* sphalerite (ZnS), v_Zn-mediated Cu_Zn diffusion, path: the lowest for long-range travel, charge -2: r2SCAN (remark: a rival form or path lies close; a doubtful electronic state; not checked against measurements) migration energy E_m at ΔV/V_0 = -1.5% (hydrostatic) 1.265 eV, migration energy E_m at ΔV/V_0 = +1.5% (hydrostatic) 1.312 eV, migration energy at +2% biaxial strain in the (001) plane for the most favorable orientation 1.155 eV, E_m under [110] uniaxial stress at -1% strain (most favourable orientation) 1.277 eV, E_m under [110] uniaxial stress at +1% strain (most favourable orientation) 1.275 eV